DFT results

Crystal, Symmetry, Theory, Remark, Bulk modulus B [GPa]
ZrMnZn3Cu, No. 160, PET-OMat-S (machine-learned potential), -, 100
FeNi6, No. 139, EAM (force field), -, 212
NbV3O10, No. 1, PET-OMAD-S (machine-learned potential), -, 84
double perovskite Ca2CoTeO6, -, DFT (PBEsol), -, 148
Zr2TiCu, No. 123, DFT (PBEsol), -, 117
CdGa2SiAs4, I-42m, hybrid DFT (HSE06), -, 71
BaTa2O6, No. 12, DFT (PBEsol), -, 93
La6AlTe2, No. 189, DFT (PBEsol), -, 52
Lu3ScCS3, Amm2, PET-OMAD-S (machine-learned potential), -, 101
H6SeSBr2, R3m, PBEsol+D3, doubtful: it relaxed to a cell whose proportions differ from the given one's by over 8%, 25
WMoCr, No. 156, DFT (PBEsol), -, 291
KHI2, No. 140, DFT (r2SCAN), -, 11
LaRhGa, No. 129, PET-MAD-S 1.6 (machine-learned potential), -, 50
Pt4AuSn, No. 11, SevenNet-l3i5 (machine-learned potential), -, 187
ordered Mg0.25Cd0.125Hg0.625S, No. 121, PET-MAD-S 1.6 (machine-learned potential), -, 56
SrAu2Cu, No. 166, SevenNet-l3i5 (machine-learned potential), -, 61
ordered Ca2Zn0.75Cd0.25Si, No. 221, PET-OMat-S (machine-learned potential), -, 38
Ag7Cu3, No. 123, PET-MAD-S 1.6 (machine-learned potential), -, 95
V3C2, P4/mbm, hybrid DFT (HSE06), -, 325
ZrTaAu8, Cmmm, PET-OMAD-S (machine-learned potential), -, 161
ordered ZrHf2Se0.5S0.5, No. 38, DFT (r2SCAN), -, 128
W2Rh9Zn, No. 123, PET-OMAD-S (machine-learned potential), -, 264
Hf5Rh4Cu, No. 123, PET-MAD-S 1.6 (machine-learned potential), -, 150
ScZrCoZn, F-43m, MACE-MPA-0 (machine-learned potential), -, 106